First-principles data

Sn₈CuPd₃ (Pm3̄m) / DFT (r2SCAN) / formation energy per atom: -0.2 eV per atom
U₂MnN₃ (Immm) / DFT (r2SCAN) / formation energy per atom: -1.4 eV per atom
CrFeF₆ (R3̄) / DFT (r2SCAN) / formation energy per atom: -2.9 eV per atom
PdSeS (P2₁) / r2SCAN+rVV10 / formation energy per atom: -0.3 eV per atom
TaBiO₄ (C2/c) / DFT (r2SCAN) / formation energy per atom: -2.4 eV per atom
Bi₂Mg₂Ca (P3̄m1) / DFT (r2SCAN) / formation energy per atom: -0.7 eV per atom
YPt3Be2 (P6/mmm) / DFT-PBE / formation energy per atom: -1.0 eV per atom
K2Se2S (Cmc21), no spin / DFT (r2SCAN) / formation energy per atom: -0.9 eV per atom
IrRuNaO₆ (P312) / DFT (r2SCAN) / formation energy per atom: -1.1 eV per atom
BaBiTeS2 (P21/m) / r2SCAN+rVV10 / formation energy per atom: -1.2 eV per atom
NiTlF₄ (I4₁/a) / r2SCAN+U / formation energy per atom: -1.9 eV per atom
Mn₂OF₂ (Cc) / DFT (r2SCAN) / formation energy per atom: -2.4 eV per atom